compound & system & functional & remark & result \\
\hline
β-Si$_3$N$_4$(0001) termination carrying 6.0 NH$_2$ + 6.0 NH per nm² & Si atom (in Cl4Si2; bonded to 3 Cl and Si, and to N of the surface) of the adsorbed product of the step N-H* + N-Si(SiCl3)Cl2* → (N)2Si(SiCl3)Cl* + HCl (earlier: Si2Cl6 binds at N-H and loses Cl as HCl; SiCl3 = trichlorosilyl), coverage 0.67 per nm² & PBEsol ΔSCF on r2SCAN+rVV10 geometries & not checked against measurements; the product may have lower forms & Si 2p3/2 CLS vs. the Si site with 3 Cl and one Si as bonded neighbors in gas-phase Si$_2$Cl$_6$ -3.13 eV \\
substitutional W on an Ga site with added F near the amorphous Al$_2$O$_3$/amorphous InGaZnO$_4$ interface & 6.7 Å into the amorphous InGaZnO4 from interface 1 & r²SCAN & one site in one model; includes a wider rearrangement of the stack; not checked against measurements & F binding energy with E$_F$ at the valence band edge of a-InGaZnO$_4$ (free-atom reference, positive = bound) 2.69 eV; F binding energy with E$_F$ at midgap of a-InGaZnO$_4$ (free-atom reference, positive = bound) 3.44 eV; binding energy of F relative to a free F atom (positive if bound), Fermi level at the CBM of amorphous InGaZnO$_4$ 4.20 eV \\
Br$_2$ on clean α-Al$_2$O$_3$(0001) & coverage 0.73 per nm², intact & rev-vdW-DF2//r2SCAN+rVV10 & not checked against measurements & adsorption energy E$_{ads}$ (negative = exothermic) -0.73 eV \\
bare ZrN(100) & etch step *NH + HBr(g) → Br (on 1 Zr) + *NH-H (HBr splitting its H-Br bond; once the site has reacted with 1 HBr), 1.36 nm² cell & transition-state theory on r2SCAN+rVV10 & not checked against measurements; a barrierless path may exist & log10 of the surface reaction rate constant in s⁻¹ at 25 °C, from the adsorbed state 4.8; log10 of the surface reaction rate constant in s⁻¹ at 250 °C, from the adsorbed state 8.4; log10 of the surface reaction rate constant in s⁻¹ at 600 °C, from the adsorbed state 10.3 \\